crystal  system  theory  remark  result
cleavage of the Si-N bond in Si(OH)F2-NHSiH3 (Si3N4 cluster model) by aqueous F⁻ in the presence of NH4⁺  3 additional explicit water molecules, 1 M preassociated etchant, associative pathway  ωB97M-V/SMD//B3LYP-D4  this method missed its lab check; ωB97M-V's Si-N barriers are far below those from measured etch rates  gas-phase electronic term ΔE‡_gas of the Gibbs energy of activation at 25 °C 29.2 kJ/mol; solvation part of ΔG_act (continuum model, T = 25 °C) 31.9 kJ/mol; ΔZPE‡ at 25 °C -14.4 kJ/mol; thermal enthalpy term in the activation free energy at 25 °C -2.2 kJ/mol; −TΔS‡ at 25 °C 4.0 kJ/mol
Si–Si bond cleavage by water in the Si cluster model SiH(SiH3)2-SiH3 in the aqueous phase  direct pathway with no adduct intermediate, in pure water, 4 extra water molecules treated explicitly  ωB97M-V/SMD//B3LYP-D4  this method missed its lab check  gas-phase electronic term ΔE‡_gas of the Gibbs energy of activation at 25 °C 155.5 kJ/mol; solvation part of ΔG_act (continuum model, T = 25 °C) -60.6 kJ/mol; ΔZPE‡ at 25 °C 3.0 kJ/mol; thermal enthalpy term in the activation free energy at 25 °C -1.6 kJ/mol; −TΔS‡ at 25 °C 50.6 kJ/mol
the aqueous cleavage of the Si-Ge bond of Si(OH)2F-GeH3 (a cluster model of SiGe) by HF2⁻  3 further explicit waters, etchant at 1 mol/L, associative path  ωB97M-V/SMD//B3LYP-D4  this method missed its lab check; ωB97M-V's barriers for Ge and SiGe are far above those from measured etch rates  gas-phase electronic term ΔE‡_gas of the Gibbs energy of activation at 25 °C -121.3 kJ/mol; solvation part of ΔG_act (continuum model, T = 25 °C) 99.7 kJ/mol; ΔZPE‡ at 25 °C 9.6 kJ/mol; thermal enthalpy term in the activation free energy at 25 °C -1.6 kJ/mol; −TΔS‡ at 25 °C 54.3 kJ/mol
cleavage of the Cd–Se bond by H3PO4 in water for the Cd(OH)(H2O)2-SeH cluster model of CdSe  adduct-free direct pathway, 1 M etchant, 3 added explicit waters  ωB97M-V/SMD//B3LYP-D4  this method missed its lab check; the metal has fewer neighbors than in many solids, so may react far more easily than its film; the metal may hold too few waters; ωB97M-V's barriers on metals are below measured ones  gas-phase electronic term ΔE‡_gas of the Gibbs energy of activation at 25 °C 95.3 kJ/mol; solvation part of ΔG_act (continuum model, T = 25 °C) -37.9 kJ/mol; ΔZPE‡ at 25 °C -9.7 kJ/mol; thermal enthalpy term in the activation free energy at 25 °C 3.5 kJ/mol; −TΔS‡ at 25 °C -7.8 kJ/mol
Si–O scission (cluster: Si(CH3)(OH)2-OSiH3, model for: low-k OSG, etchant: aq. OH⁻)  explicit solvation by 4 further H2O, 1 mol dm⁻³ etchant, by an associative mechanism  ωB97M-V/SMD//B3LYP-D4  this method missed its lab check  gas-phase electronic term ΔE‡_gas of the Gibbs energy of activation at 25 °C 42.5 kJ/mol; solvation part of ΔG_act (continuum model, T = 25 °C) 11.4 kJ/mol; ΔZPE‡ at 25 °C 2.2 kJ/mol; thermal enthalpy term in the activation free energy at 25 °C -4.8 kJ/mol; −TΔS‡ at 25 °C 11.6 kJ/mol
the aqueous cleavage of the Si-Si bond of Si(SiH3)3-SiH3 (a cluster model of silicon) by water (helped by H3PO4)  3 further explicit waters, etchant at 1 mol/L, associative path  ωB97M-V/SMD//B3LYP-D4  this method missed its lab check  gas-phase electronic term ΔE‡_gas of the Gibbs energy of activation at 25 °C 132.0 kJ/mol; solvation part of ΔG_act (continuum model, T = 25 °C) -7.8 kJ/mol; ΔZPE‡ at 25 °C -6.1 kJ/mol; thermal enthalpy term in the activation free energy at 25 °C -0.5 kJ/mol; −TΔS‡ at 25 °C 55.9 kJ/mol
H3O⁺-assisted cleavage of the Al–O bond by HF in water for the Al(OH)F(H2O)-OAl(OH)2(H2O) cluster model of Al2O3  3 additional explicit water molecules, 1 M preassociated etchant, incoming ligand binds to the metal first  ωB97M-V/SMD//B3LYP-D4  this method missed its lab check; the metal has fewer neighbors than in many solids, so may react far more easily than its film; the metal may hold too few waters; ωB97M-V's barriers on metals are below measured ones; forms with a further bridge, which can be much lower, were left out  gas-phase electronic term ΔE‡_gas of the Gibbs energy of activation at 25 °C 104.8 kJ/mol; solvation part of ΔG_act (continuum model, T = 25 °C) -63.0 kJ/mol; thermal enthalpy term in the activation free energy at 25 °C -1.0 kJ/mol; −TΔS‡ at 25 °C -0.1 kJ/mol
the aqueous cleavage of the Ge-O bond of GeH2(SiH3)-OH (a cluster model of SiGe) by water  3 further explicit waters, in pure water, associative path  ωB97M-V/SMD//B3LYP-D4  this method missed its lab check  gas-phase electronic term ΔE‡_gas of the Gibbs energy of activation at 25 °C 81.8 kJ/mol; solvation part of ΔG_act (continuum model, T = 25 °C) -19.4 kJ/mol; ΔZPE‡ at 25 °C 0.5 kJ/mol; thermal enthalpy term in the activation free energy at 25 °C -0.4 kJ/mol; −TΔS‡ at 25 °C 41.9 kJ/mol
the aqueous cleavage of the Ge-Ge bond of GeH(GeH3)(OH)-GeH3 (a cluster model of germanium) by acid hydrolysis with H3O⁺  3 further explicit waters, etchant at 1 mol/L, direct path with no adduct  ωB97M-V/SMD//B3LYP-D4  this method missed its lab check; probably too high, as the hydronium must stay beside the bond; ωB97M-V's barriers for Ge and SiGe are far above those from measured etch rates  gas-phase electronic term ΔE‡_gas of the Gibbs energy of activation at 25 °C 169.4 kJ/mol; solvation part of ΔG_act (continuum model, T = 25 °C) -55.8 kJ/mol; ΔZPE‡ at 25 °C 0.1 kJ/mol; thermal enthalpy term in the activation free energy at 25 °C -2.2 kJ/mol; −TΔS‡ at 25 °C 57.3 kJ/mol
aqueous oxidation of the Si-Ge bond of SiH2-Ge on an edge of a ten-atom cage cut from silicon and capped with H, as on a (100) face, with Si elsewhere (a cluster model of SiGe) by peracetic acid  microsolvated by 3 additional waters, 1 mol/L etchant, concerted oxidation  ωB97M-V/SMD//B3LYP-D4  this method missed its lab check; a structure keeps a stray imaginary mode; ωB97M-V's barriers for Ge and SiGe are far above those from measured etch rates  gas-phase electronic term ΔE‡_gas of the Gibbs energy of activation at 25 °C 136.3 kJ/mol; solvation part of ΔG_act (continuum model, T = 25 °C) -68.6 kJ/mol; ΔZPE‡ at 25 °C -2.7 kJ/mol; thermal enthalpy term in the activation free energy at 25 °C 3.7 kJ/mol; −TΔS‡ at 25 °C 47.8 kJ/mol
the aqueous cleavage of the Si-Ge bond of SiF3-Ge(GeH3)3 (a cluster model of SiGe) by HF2⁻  3 further explicit waters, etchant at 1 mol/L, associative path  ωB97M-V/SMD//B3LYP-D4  this method missed its lab check; rough, as its top isn't a saddle; ωB97M-V's barriers for Ge and SiGe are far above those from measured etch rates  gas-phase electronic term ΔE‡_gas of the Gibbs energy of activation at 25 °C -53.5 kJ/mol; solvation part of ΔG_act (continuum model, T = 25 °C) 23.2 kJ/mol; ΔZPE‡ at 25 °C 5.0 kJ/mol; thermal enthalpy term in the activation free energy at 25 °C 1.1 kJ/mol; −TΔS‡ at 25 °C 55.3 kJ/mol
the aqueous cleavage of the Al-O bond of AlCl2(H2O)-OAl(OH)2(H2O) (a cluster model of Al2O3) by HF2⁻  3 further explicit waters, etchant at 1 mol/L, a path on which the metal first binds the new group  ωB97M-V/SMD//B3LYP-D4  this method missed its lab check; the metal has fewer neighbors than in many solids, so may react far more easily than its film; the metal may hold too few waters; ωB97M-V's barriers on metals are below measured ones; forms with a further bridge, which can be much lower, were left out  gas-phase electronic term ΔE‡_gas of the Gibbs energy of activation at 25 °C -14.1 kJ/mol; solvation part of ΔG_act (continuum model, T = 25 °C) 66.8 kJ/mol; ΔZPE‡ at 25 °C -11.1 kJ/mol; thermal enthalpy term in the activation free energy at 25 °C 1.7 kJ/mol; −TΔS‡ at 25 °C -6.4 kJ/mol
the aqueous cleavage of the Si-C bond of Si(OSiH3)(OH)2-CH3 (a cluster model of a low-k organosilicate) by F⁻ with NH4⁺  3 further explicit waters, etchant at 1 mol/L, its parts already together, associative path  ωB97M-V/SMD//B3LYP-D4  this method missed its lab check  gas-phase electronic term ΔE‡_gas of the Gibbs energy of activation at 25 °C 71.9 kJ/mol; solvation part of ΔG_act (continuum model, T = 25 °C) 33.8 kJ/mol; ΔZPE‡ at 25 °C 2.2 kJ/mol; thermal enthalpy term in the activation free energy at 25 °C -2.1 kJ/mol; −TΔS‡ at 25 °C 58.6 kJ/mol
hydrolytic cleavage by H3O⁺(aq) of the P–O bond in PH(O)(OCH2CH3)-OCH2CH3  explicit solvation by 3 further H2O, 1 mol dm⁻³ etchant, by an associative mechanism  ωB97M-V/SMD//B3LYP-D4  this method missed its lab check; probably too high, as the hydronium must stay beside the bond  gas-phase electronic term ΔE‡_gas of the Gibbs energy of activation at 25 °C -34.9 kJ/mol; solvation part of ΔG_act (continuum model, T = 25 °C) 78.1 kJ/mol; ΔZPE‡ at 25 °C 13.5 kJ/mol; thermal enthalpy term in the activation free energy at 25 °C -3.7 kJ/mol; −TΔS‡ at 25 °C 63.1 kJ/mol
aqueous-phase reaction of HF2⁻ with Si(OH)3-Si(SiH3)3 (Si cluster model) that breaks the Si-Si bond  explicit solvation by 3 further H2O, 1 mol dm⁻³ etchant, by an associative mechanism  ωB97M-V/SMD//B3LYP-D4  this method missed its lab check  gas-phase electronic term ΔE‡_gas of the Gibbs energy of activation at 25 °C -90.3 kJ/mol; solvation part of ΔG_act (continuum model, T = 25 °C) 60.0 kJ/mol; ΔZPE‡ at 25 °C 14.7 kJ/mol; thermal enthalpy term in the activation free energy at 25 °C -1.1 kJ/mol; −TΔS‡ at 25 °C 58.6 kJ/mol
aqueous cleavage of the Si-O bond of Si(OSi(OH)3)F2-OSi(OH)3 (a cluster model of SiO2) by acid hydrolysis with H3O⁺  explicit solvation by 3 further H2O, 1 mol dm⁻³ etchant, by an associative mechanism  ωB97M-V/SMD//B3LYP-D4  this method missed its lab check; probably too high, as the hydronium must stay beside the bond  gas-phase electronic term ΔE‡_gas of the Gibbs energy of activation at 25 °C -18.8 kJ/mol; solvation part of ΔG_act (continuum model, T = 25 °C) 33.7 kJ/mol; ΔZPE‡ at 25 °C 4.0 kJ/mol; thermal enthalpy term in the activation free energy at 25 °C -3.3 kJ/mol; −TΔS‡ at 25 °C 62.4 kJ/mol
aqueous oxidation of the Si-Si bond of SiH2(NH2)-SiH3 (a cluster model of silicon-rich nitride) by H2O2  extra explicit H2O: 3, etchant: 1 mol/L, reaction type: multistep oxidation  ωB97M-V/SMD//B3LYP-D4  this method missed its lab check; probably overstates the barrier, as another protonated group would leave first; probably too high, as this functional overestimates saddles with a long O-O bond  gas-phase electronic term ΔE‡_gas of the Gibbs energy of activation at 25 °C 57.8 kJ/mol; solvation part of ΔG_act (continuum model, T = 25 °C) 11.3 kJ/mol; ΔZPE‡ at 25 °C -5.3 kJ/mol; thermal enthalpy term in the activation free energy at 25 °C -0.4 kJ/mol; −TΔS‡ at 25 °C 2.0 kJ/mol
Si–O scission (cluster: Si(CH3)2(OH)-OSiH3, model for: low-k OSG, etchant: aq. H2PO4⁻)  explicit solvation by 3 further H2O, 1 mol dm⁻³ etchant, by an associative mechanism  ωB97M-V/SMD//B3LYP-D4  this method missed its lab check  gas-phase electronic term ΔE‡_gas of the Gibbs energy of activation at 25 °C -31.2 kJ/mol; solvation part of ΔG_act (continuum model, T = 25 °C) 70.0 kJ/mol; ΔZPE‡ at 25 °C 2.8 kJ/mol; thermal enthalpy term in the activation free energy at 25 °C -2.2 kJ/mol; −TΔS‡ at 25 °C 59.4 kJ/mol
the aqueous oxidation of the Si-Ge bond of Si(GeH3)2(OH)-GeH3 (a cluster model of SiGe) by H2O2 with HCl  3 further explicit waters, etchant at 1 mol/L, its parts already together, multistep oxidation  ωB97M-V/SMD//B3LYP-D4  this method missed its lab check; a structure keeps a stray imaginary mode; ωB97M-V's barriers for Ge and SiGe are far above those from measured etch rates  gas-phase electronic term ΔE‡_gas of the Gibbs energy of activation at 25 °C 123.2 kJ/mol; solvation part of ΔG_act (continuum model, T = 25 °C) -65.3 kJ/mol; ΔZPE‡ at 25 °C -3.3 kJ/mol; thermal enthalpy term in the activation free energy at 25 °C 5.7 kJ/mol; −TΔS‡ at 25 °C 43.2 kJ/mol
B–N bond cleavage in B(NH2)(OH)–NHB(NH2)2 (cluster model of BN) by aqueous HF with H3O⁺  3 additional explicit water molecules, 1 M preassociated etchant, associative pathway  ωB97M-V/SMD//B3LYP-D4  this method missed its lab check; probably overstates the barrier, as another protonated group would leave first; rough, as its top isn't a saddle  gas-phase electronic term ΔE‡_gas of the Gibbs energy of activation at 25 °C 55.3 kJ/mol; thermal enthalpy term in the activation free energy at 25 °C -2.0 kJ/mol; −TΔS‡ at 25 °C 4.6 kJ/mol
oxidative attack of aqueous ClO⁻ on the Ge–H bond of GeH3-H  microsolvated by 3 additional waters, 1 mol/L etchant, concerted oxidation  ωB97M-V/SMD//B3LYP-D4  this method missed its lab check; B3LYP-D4 and ωB97M-V disagree, so the saddle may be misplaced; only the oxidant's O transfer was searched, and its Cl transfer may be much faster; ωB97M-V's barriers for Ge and SiGe are far above those from measured etch rates  gas-phase electronic term ΔE‡_gas of the Gibbs energy of activation at 25 °C 67.2 kJ/mol; solvation part of ΔG_act (continuum model, T = 25 °C) 20.5 kJ/mol; ΔZPE‡ at 25 °C 1.8 kJ/mol; thermal enthalpy term in the activation free energy at 25 °C -1.8 kJ/mol; −TΔS‡ at 25 °C 47.2 kJ/mol
the aqueous oxidation of the Si-H bond of SiH2(GeH3)-H (a cluster model of SiGe) by H2O2 with NH3  3 further explicit waters, etchant at 1 mol/L, its parts already together, multistep oxidation  ωB97M-V/SMD//B3LYP-D4  this method missed its lab check  gas-phase electronic term ΔE‡_gas of the Gibbs energy of activation at 25 °C 65.1 kJ/mol; solvation part of ΔG_act (continuum model, T = 25 °C) -6.9 kJ/mol; ΔZPE‡ at 25 °C 4.3 kJ/mol; thermal enthalpy term in the activation free energy at 25 °C -0.4 kJ/mol; −TΔS‡ at 25 °C 51.3 kJ/mol
the aqueous cleavage of the Si-N bond of SiF3-NHSiH3 (a cluster model of silicon nitride) by H3PO4  2 further explicit waters, etchant at 1 mol/L, associative path  ωB97M-V/SMD//B3LYP-D4  this method missed its lab check; rough, as its top isn't a saddle; ωB97M-V's Si-N barriers are far below those from measured etch rates  gas-phase electronic term ΔE‡_gas of the Gibbs energy of activation at 25 °C 75.6 kJ/mol; solvation part of ΔG_act (continuum model, T = 25 °C) -4.2 kJ/mol; ΔZPE‡ at 25 °C -15.1 kJ/mol; thermal enthalpy term in the activation free energy at 25 °C 6.2 kJ/mol; −TΔS‡ at 25 °C -15.2 kJ/mol
breaking of the Ge-O bond in a cluster model of GeO2, Ge(OH)3-OGe(OH)3, on reaction with OH⁻ in the aqueous phase  explicit solvation by 6 further H2O, 1 mol dm⁻³ etchant, by an associative mechanism  ωB97M-V/SMD//B3LYP-D4  this method missed its lab check  gas-phase electronic term ΔE‡_gas of the Gibbs energy of activation at 25 °C 52.4 kJ/mol; solvation part of ΔG_act (continuum model, T = 25 °C) -16.6 kJ/mol; ΔZPE‡ at 25 °C -7.7 kJ/mol; thermal enthalpy term in the activation free energy at 25 °C 1.9 kJ/mol; −TΔS‡ at 25 °C -6.7 kJ/mol
cleavage of the Al–N bond by HCl in water for the Al(OH)F(H2O)-NHAl(OH)2(H2O) cluster model of AlN  3 additional explicit water molecules, 1 M preassociated etchant, incoming ligand binds to the metal first  ωB97M-V/SMD//B3LYP-D4  this method missed its lab check; the metal has fewer neighbors than in many solids, so may react far more easily than its film; the metal may hold too few waters; ωB97M-V's barriers on metals are below measured ones; forms with a further bridge, which can be much lower, were left out  gas-phase electronic term ΔE‡_gas of the Gibbs energy of activation at 25 °C 106.1 kJ/mol; solvation part of ΔG_act (continuum model, T = 25 °C) -10.3 kJ/mol; ΔZPE‡ at 25 °C -9.1 kJ/mol; thermal enthalpy term in the activation free energy at 25 °C -0.6 kJ/mol; −TΔS‡ at 25 °C 1.5 kJ/mol
the aqueous cleavage of the Si-C bond of SiF3-CF3 (a cluster model of a low-k film, as made or after a plasma) by F⁻  3 further explicit waters, etchant at 1 mol/L, associative path  ωB97M-V/SMD//B3LYP-D4  this method missed its lab check  gas-phase electronic term ΔE‡_gas of the Gibbs energy of activation at 25 °C 111.0 kJ/mol; solvation part of ΔG_act (continuum model, T = 25 °C) 18.3 kJ/mol; ΔZPE‡ at 25 °C -9.6 kJ/mol; thermal enthalpy term in the activation free energy at 25 °C 0.5 kJ/mol; −TΔS‡ at 25 °C -3.0 kJ/mol
reaction in which OH⁻, accompanied by N(CH3)4⁺, splits the Si–N bond of the silicon nitride model fragment Si(NHSiH3)2(NH2)-NHSiH3 in an aqueous medium  3 additional explicit water molecules, 1 M preassociated etchant, associative pathway  ωB97M-V/SMD//B3LYP-D4  this method missed its lab check; ωB97M-V's Si-N barriers are far below those from measured etch rates  gas-phase electronic term ΔE‡_gas of the Gibbs energy of activation at 25 °C -78.7 kJ/mol; solvation part of ΔG_act (continuum model, T = 25 °C) 52.8 kJ/mol; ΔZPE‡ at 25 °C 11.5 kJ/mol; thermal enthalpy term in the activation free energy at 25 °C -1.7 kJ/mol; −TΔS‡ at 25 °C 61.1 kJ/mol
In(OH)2(H2O)-AsH2 + H2O2 reaction in water (In–As bond oxidation, cluster model of InAs)  stepwise oxidation mechanism, +1 explicit H2O, 1 M etchant  ωB97M-V/SMD//B3LYP-D4  this method missed its lab check; probably too high, as this functional overestimates saddles with a long O-O bond; the metal has fewer neighbors than in many solids, so may react far more easily than its film; the metal may hold too few waters; ωB97M-V's barriers on metals are below measured ones  gas-phase electronic term ΔE‡_gas of the Gibbs energy of activation at 25 °C 209.3 kJ/mol; solvation part of ΔG_act (continuum model, T = 25 °C) -58.7 kJ/mol; ΔZPE‡ at 25 °C -17.6 kJ/mol; thermal enthalpy term in the activation free energy at 25 °C 10.0 kJ/mol; −TΔS‡ at 25 °C -22.8 kJ/mol
reaction in which OH⁻, accompanied by N(CH3)4⁺, splits the Si–N bond of the silicon nitride model fragment Si(NH2)F2-N(SiH3)2 in an aqueous medium  3 additional explicit water molecules, 1 M preassociated etchant, associative pathway  ωB97M-V/SMD//B3LYP-D4  this method missed its lab check; ωB97M-V's Si-N barriers are far below those from measured etch rates  gas-phase electronic term ΔE‡_gas of the Gibbs energy of activation at 25 °C 127.6 kJ/mol; solvation part of ΔG_act (continuum model, T = 25 °C) -59.4 kJ/mol; ΔZPE‡ at 25 °C -3.6 kJ/mol; thermal enthalpy term in the activation free energy at 25 °C -1.2 kJ/mol; −TΔS‡ at 25 °C 1.7 kJ/mol
Si–N bond-breaking reaction between HF and SiF3-NHSiH3 (silicon nitride in the cluster approximation) under aqueous conditions  explicit solvation by 6 further H2O, 1 mol dm⁻³ etchant, by an associative mechanism  ωB97M-V/SMD//B3LYP-D4  this method missed its lab check; ωB97M-V's Si-N barriers are far below those from measured etch rates  gas-phase electronic term ΔE‡_gas of the Gibbs energy of activation at 25 °C 64.5 kJ/mol; solvation part of ΔG_act (continuum model, T = 25 °C) -12.0 kJ/mol; ΔZPE‡ at 25 °C -9.9 kJ/mol; thermal enthalpy term in the activation free energy at 25 °C 1.4 kJ/mol; −TΔS‡ at 25 °C -5.6 kJ/mol
the aqueous oxidation of the Si-H bond of Si(SiH3)2F-H (a cluster model of silicon) by H2O2 with F⁻  3 further explicit waters, etchant at 1 mol/L, its parts already together, multistep oxidation  ωB97M-V/SMD//B3LYP-D4  this method missed its lab check  gas-phase electronic term ΔE‡_gas of the Gibbs energy of activation at 25 °C 76.4 kJ/mol; solvation part of ΔG_act (continuum model, T = 25 °C) 15.5 kJ/mol; ΔZPE‡ at 25 °C -13.7 kJ/mol; thermal enthalpy term in the activation free energy at 25 °C -4.1 kJ/mol; −TΔS‡ at 25 °C 9.9 kJ/mol
the aqueous cleavage of the Si-O bond of Si(OH)3-OGe(OH)3 (a cluster model of SiGe's oxide) by H2PO4⁻  3 further explicit waters, etchant at 1 mol/L, associative path  ωB97M-V/SMD//B3LYP-D4  this method missed its lab check  gas-phase electronic term ΔE‡_gas of the Gibbs energy of activation at 25 °C 56.3 kJ/mol; solvation part of ΔG_act (continuum model, T = 25 °C) 2.3 kJ/mol; ΔZPE‡ at 25 °C -4.8 kJ/mol; thermal enthalpy term in the activation free energy at 25 °C -4.4 kJ/mol; −TΔS‡ at 25 °C 11.3 kJ/mol